{"formula": "In4AlAs5", "sg": "I-4m2", "case": "-1.6% uniaxial strain along [100]", "xc": "DFT-PBEsol", "lattice constant c [Å]": 30.22, "density [g/cm³]": 5.323, "mean distance to the nearest neighbour [Å]": 2.578, "shortest distance from As to its first shell of neighbours [Å]": 2.482, "longest distance from As to its first shell of neighbours [Å]": 2.631, "mean transverse strain [%]": 0.453}
{"formula": "rhombohedral Li₈PbO₆", "sg": "R3̄, no. 148", "case": "[11̄00]–[0001] shear strain: +4.5%", "xc": "HSE06@PBE", "computed band gap [eV]": 4.01}
{"formula": "tetragonal Ti₂ZrSnO₈", "sg": "I4̄, no. 82", "case": "-2.4% strain applied along the [001] axis", "xc": "PET-OMAD-S+D3(BJ) (machine-learned potential)", "volume [Å³ per atom]": 10.3}
{"formula": "cubic perovskite RbZnF₃", "case": "+1.5% (111) biaxial strain", "xc": "r2SCAN+D3(BJ)", "computed band gap [eV]": 4.63}
{"formula": "monoclinic TiSi₃O₈", "sg": "C2, no. 5", "xc": "WC", "computed smallest direct gap [eV]": 4.386}
{"formula": "AlNO4", "sg": "P3121", "xc": "DFT-r2SCAN", "remark": "doubtful", "hole mass (harmonic mean over directions) [m_e]": 6.770}
{"formula": "TiMoCN", "sg": "P3m1", "case": "-1% uniaxial strain along [0001]", "xc": "SevenNet-l3i5 (machine-learned potential)", "energy relative to the unstrained cell [meV/atom]": 1.589, "uniaxial stress, positive in tension [GPa]": -4.883}
{"formula": "tetragonal BaSrRu₂O₆", "sg": "P4/mmm, no. 123", "xc": "SevenNet-0 (machine-learned potential)", "formation energy [eV per atom]": -1.76}
{"formula": "monoclinic Sc₂In₃AlN₆", "sg": "Cm, no. 8", "case": "-1.2% (001) biaxial strain", "xc": "DFT (LDA)", "computed band gap [eV]": 1.20}
{"formula": "tetragonal Y₆ZnInC₂", "sg": "P4/mmm, no. 123", "xc": "MACE-MPA-0 (machine-learned potential)", "shear modulus (Hill average) [GPa]": 50.79, "Young's modulus (Hill average) [GPa]": 124.0, "elastic constant C11 [GPa]": 141.8, "elastic constant C12 [GPa]": 40.93, "elastic constant C13 [GPa]": 39.80, "elastic constant C33 [GPa]": 140.3}
{"formula": "AsSbSeTe2", "case": "sheet", "xc": "DFT-HSE06", "electron affinity [eV]": 4.25}
{"formula": "tetragonal IrCoAl₂", "sg": "P4/mmm, no. 123", "case": "+1.2% strain applied along the [001] axis", "xc": "DFT-PBEsol", "net magnetic moment [μB per atom]": 0.03}
{"formula": "rhombohedral InAlN₂", "sg": "R3m, no. 160", "xc": "BLYP", "volume [Å³ per atom]": 13.6}
{"formula": "tetragonal Zn₃SeTe₂", "sg": "I4̄m2, no. 119", "case": "+2.4% strain applied along the [001] axis", "xc": "rev-vdW-DF2", "hole mass (harmonic mean over directions) [m_e]": 0.174}
{"formula": "M-type LuTaO4", "sg": "C2/c", "xc": "DFT-PBE", "energy relative to the Pc structure [meV/atom]": -19.77}
{"formula": "α-Ga₄GeO₈", "case": "-2% (010) biaxial strain", "xc": "PBE+D3", "mean electron effective mass [electron masses]": 0.27}
{"formula": "monoclinic Cu₂InAlO₄", "sg": "P2/m, no. 10", "xc": "PBE+U", "computed band gap [eV]": 1.36}
{"formula": "Ba2SeS", "sg": "P4/mmm", "case": "+3.6% biaxial strain in the (001) plane", "xc": "DFT-PBEsol", "energy relative to the unstrained cell [meV/atom]": 24.72, "mean in-plane stress, positive in tension [GPa]": 3.079}
{"formula": "cubic Mg₂AgCd", "sg": "Fm3̄m, no. 225", "case": "+1% strain applied along the [111] axis", "xc": "DFT (LDA)", "density of states within about 0.2 eV of the Fermi level [states/eV per atom]": 0.262, "mean Fermi velocity [10⁵ m/s]": 12.99, "energy relative to the unstrained cell [meV/atom]": 0.769, "uniaxial stress, positive in tension [GPa]": 1.283}
{"formula": "InS", "case": "ultrathin sheet", "xc": "PET-OMat-S (machine-learned potential)", "mean in-plane Young's modulus of the sheet [N/m]": 50.04}
{"formula": "tetragonal Hf₂MnCo", "sg": "I4mm, no. 107", "xc": "RPBE", "remark": "doubtful: it includes the strain energy of another functional's geometry", "energy relative to the P4/mmm order with 33% unlike pairs [meV/atom]": 10.10}
{"formula": "trigonal TiSiC₂", "sg": "P3m1, no. 156", "case": "same cell size and shape as HfSiC₂", "xc": "GW (G₀W₀@PBE)", "computed band gap [eV]": 1.70}
{"formula": "CuPt-ordered Ga₂PAs", "sg": "R3m, no. 160", "case": "+1.5% strain applied along the [112̄0] axis", "xc": "GW (G₀W₀@PBE)", "computed smallest direct gap [eV]": 1.413, "measured": "GaP0.5As0.5 (alloy, F-43m): smallest direct gap = 2.04 eV (polycrystal, 1e+17 carriers per cm³, 300 K, electroreflectance)"}
{"formula": "rock-salt TaC", "xc": "DFT-PBE", "density of states within about 0.2 eV of the Fermi level [states/eV per atom]": 0.321, "mean Fermi velocity [10⁵ m/s]": 9.455, "shear modulus (Hill average) [GPa]": 221.7, "Young's modulus (Hill average) [GPa]": 543.5, "elastic constant C11 [GPa]": 729.5, "elastic constant C12 [GPa]": 131.0, "measured": "shear modulus = 220 GPa (B1, 300 K), Young's modulus = 560 GPa, C11 = 595 GPa (B1, single crystal, ultrasonics), C12 = 150 GPa (B1, single crystal, neutron data)"}